DFT results

Within r²SCAN+rVV10, La4BiTe7 (P-4m2, tetragonal) is found to have a number of electrons in occupied 5d states per La atom of 2.0, a number of electrons in occupied 4f states per La atom of 0.2, an occupied La 4f band centre relative to EF of -1.94 eV, a number of electrons in occupied 6s states per Bi atom of 1.8, an occupied Bi 6s band centre relative to EF of -10.91 eV and a number of electrons in occupied 6p states per Bi atom of 3.2.
Within r2SCAN, La4Cu2Sn5 (C2/m, monoclinic) is found to have a number of electrons in occupied 5s states per Sn atom of 1.4, an occupied Sn 5s band centre relative to EF of -7.47 eV, a number of electrons in occupied 5p states per Sn atom of 2.8 and an occupied Sn 5p band centre relative to EF of -2.39 eV.
NaRaScSi2O7 (P21/m) was studied in r2SCAN, where its number of electrons in occupied 3d states per Sc atom equals 1.2, its DOS-weighted average of E − E_VBM over occupied Sc 3d states equals -2.76 eV, its number of electrons in occupied 3p states per Si atom equals 0.9, its DOS-weighted average of E − E_VBM over occupied Si 3p states equals -3.83 eV, its number of electrons in occupied 2p states per O atom equals 5.2 and its DOS-weighted average of E − E_VBM over occupied O 2p states equals -2.18 eV.
La5B2N6 (C2/m) was studied in r2SCAN, where its number of electrons in occupied 2p states per N atom equals 4.0 and its occupied N 2p band centre relative to EF equals -3.01 eV.
NiCoPuO6 (P-31c, trigonal) was studied in r²SCAN+U, where its number of electrons in occupied 5f states per Pu atom equals 4.7, its DOS-weighted average of E − E_VBM over occupied Pu 5f states equals -2.36 eV, its number of electrons in occupied 2p states per O atom equals 4.6 and its DOS-weighted average of E − E_VBM over occupied O 2p states equals -3.23 eV.
Within r²SCAN+U, CsU2O6 (Imma, orthorhombic) is found to have a number of electrons in occupied 2p states per O atom of 4.6 and a DOS-weighted average of E − E_VBM over occupied O 2p states of -2.91 eV.
Within r²SCAN+U, MgW4O12 (P1, triclinic) is found to have a number of electrons in occupied 5d states per W atom of 3.1, an occupied W 5d band centre relative to EF of -6.47 eV, a number of electrons in occupied 2p states per O atom of 4.9 and an occupied O 2p band centre relative to EF of -5.34 eV.
Au2ZnGa2 (P-3m1) was studied in r2SCAN, where its number of electrons in occupied 4p states per Ga atom equals 2.4 and its occupied Ga 4p band centre relative to EF equals -4.34 eV.